rev-vdW-DF2 predicts that Au2MgF12 (P-4m2, #115) (at a pressure of 1.5 GPa) has an atomic volume of 14.7 Å³ per atom.